DFT results

rev-vdW-DF2 run on MoO2(acac)2 adsorbed on Mo(110) precovered with 1.7 acac per nm², 1.75 nm² cell, acac: acetylacetonate (remark: the search may have missed a lower arrangement of the layer) finished: shortest bond from adsorbate Mo to surface Mo = 2.76 Å, smallest bond length between C of the adsorbate and Mo of the surface = 2.31 Å, smallest bond length between O of the adsorbate and Mo of the surface = 2.02 Å, max. C-C bond length (adsorbate) = 1.53 Å, longest Mo-O bond length in the adsorbate = 2.25 Å, longest C-O bond length in the adsorbate = 1.40 Å
LAK on r2SCAN geometries run on amorphous In-Zn-O with In:Zn = 1:3, O atom (bonded to 1 In and 4 Zn; 3.37 Å from the defect) at an O vacancy (charge +2; the missing O was bonded to 4 Zn; nearest metals Zn at 1.9 Å, Zn at 2.1 Å, Zn at 2.4 Å, Zn at 2.9 Å and Zn at 2.9 Å) (remark: such values missed their lab check; a learned potential made the glass) finished: nuclear quadrupole coupling constant C_Q of ¹⁷O = 1.18 MHz
DFT (r2SCAN) run on GaAs (space group F-43m), Ga-on-As antisite at the Ga core of a Lomer dislocation, Burgers vector 1/2⟨110⟩, line along ⟨110⟩, glide plane (001), core structure: 5/7 ring, one defect per 16.0 Å of line (remark: this method missed its lab check in Si; may be much too strong, as the cell's other dislocations add to the shear; the crystal between the cell's cores is strongly sheared) finished: binding energy to the dislocation in charge state +1 (positive = attractive) = 1.08 eV, binding energy to the dislocation in charge state 0 (positive = attractive) = 0.95 eV, binding energy to the dislocation in charge state -1 (positive = attractive) = 0.77 eV
HSE06 at r2SCAN's lattice run on cubic Y2O3, Al–N defect pair (AlY–NO), q = +3, point group C1 finished: ⟨d(N–O)⟩ over 2 O neighbors of the defect N = 1.467 Å, ⟨d(Al–O)⟩ over 3 O neighbors of the defect Al = 1.775 Å
r2SCAN-D4/SMD//B3LYP-D4 run on Si-O scission by HF(aq) in SiF3-OTi(OH)3 (Ti silicate cluster), 3 additional explicit water molecules, 1 M etchant, associative mechanism (remark: this method missed its lab check; includes the metal's uptake of water; the metal may hold too few waters; forms with a further bridge, which can be much lower, were left out) finished: Gibbs energy of the third reaction intermediate (adduct) minus the summed Gibbs energies of the individual reactants at 25 °C = -12.6 kJ/mol, Gibbs free energy change from the separated reactants to the fourth intermediate (an adduct) at 25 °C = 0.7 kJ/mol, Gibbs energy at 25 °C of the fifth transition state, in which the silicon–oxygen bond breaks, measured from the separate reactants = 6.9 kJ/mol, ΔG_PC relative to isolated reactants (T = 25 °C) = -13.3 kJ/mol
harmonic transition-state theory on r2SCAN+rVV10//rev-vdW-DF2 run on SiCl2I2* → SiClI2* + Cl* on the Ni/Si-terminated NiSi(010) surface (lattice parameters b < a < c) (remark: the same calculation in rev-vdW-DF2 missed its lab check on barriers; the path may rise further; only an estimate, as no saddle converged) finished: 200 °C forward rate constant, log10(k/s⁻¹) = 10.0, 300 °C forward rate constant, log10(k/s⁻¹) = 10.4, 400 °C forward rate constant, log10(k/s⁻¹) = 10.6, log10 of the reverse rate constant in s⁻¹ at 300 °C, per site at unit coverages = -3.2, log10 of the reactive sticking coefficient at 300 °C = 0.0
r2SCAN+rVV10 run on bare (111) surface of Cu2O, etch step CH2F2(g) → CH2F (on 1 Cu) + F (on 1 Cu), with the surface's Cu-Cu and Cu-Cu formed (CH2F2 breaking its C-F bond), 1.24 nm² surface cell (remark: the saddle covers only a later part of the step; the surface is metastable, as it has a lower form) finished: ΔE_ZPE, adsorbed reactant to TS = -0.06 eV, zero-point energy difference, transition state minus isolated reactants = -0.05 eV
HSE06-D3(BJ)//r2SCAN+rVV10 with a ωB97M-V cluster correction run on low-cristobalite SiO2(101) carrying 4.9 single (Q³) SiOH groups per 100 Å², reaction O-H* + BCl3 + MeNH2 → O-BCl2* + MeNH2·HCl (first ligand exchange), 1.63 nm² supercell (remark: r2SCAN+rVV10 missed its lab check on barriers; a barrierless path may exist; a higher saddle may lie on the way; the saddle covers only a later part of the step) finished: forward activation energy E_a (from the initial state) = 0.23 eV, energy of the activated complex with the isolated reactants taken as zero = -2.48 eV, overall energy barrier including desorption (largest rise from any state to a subsequent one) = 1.57 eV